3C-silicon carbide, substitutional gallium on the carbon site (GaC), 1 × 10^20 defects per cm^3, each with charge +1 and 2 unpaired electrons, no phonon scattering by free carriers by HSE06 (partly with r²SCAN force constants) + T-matrix and Boltzmann transport (remark: the same calculation in r2SCAN missed its lab check on dopants that give free carriers; the defect's scattering is probably a little low; leaves out scattering by the defect's spin or reorientation; may not be converged in the phonon mesh; rough, as its electronic state depends on the k-points) => lattice thermal conductivity at room temperature with defect scattering from force-constant changes only 201 W/(m·K)
Si-O bond cleavage in the Si(OH)3-OC(O)CH3 cluster model of deposited SiO2 by the HF2⁻ anion in aqueous solution, with 3 extra explicit water molecules and 1 M etchant, via an associative route by PBE0-D3(BJ)/SMD//B3LYP-D4 (remark: this method missed its lab check) => ΔG of the reactant complex vs. separated reactants (25 °C) 4.1 kJ/mol, Gibbs free energy of the first transition state (Si-F bond formation and H transfer) relative to the separated reactants at 25 °C 31.8 kJ/mol, Gibbs energy of the addition intermediate at 25 °C measured from the isolated reactants -2.1 kJ/mol, Gibbs energy of the Si–O cleavage/H-transfer transition state TS2 at 25 °C relative to the reactants at infinite separation 6.8 kJ/mol, G_rel of the product complex (25 °C, reference: infinitely separated reactants) -28.7 kJ/mol
indium phosphide, selenium–vacancy defect pair (SeP–VP), charge +1, spin 1/2, about C1 symmetry, nucleus: P with 4 In at 2.55 to 2.56 Å, 2.56 Å from the atom with the most spin by hybrid DFT (HSE06) (remark: this charge is never the stable one; the isotropic part lacks core polarization) => ³¹P principal hyperfine coupling constant (smallest in magnitude) 88.8 MHz, intermediate-magnitude principal value of the ³¹P hyperfine tensor 90.2 MHz, largest-magnitude eigenvalue of A(³¹P) 137 MHz
V_O–2H complex near the Si4O5N2/Si(001) interface, in the amorphous Si4O5N2, 0.3 Å away from interface 1 by hybrid DFT (HSE06) (remark: one site in one model; its depth differs with its charge; this method missed its lab check) => a_iso (29Si, atom with the most spin, q = +1) -236.4 MHz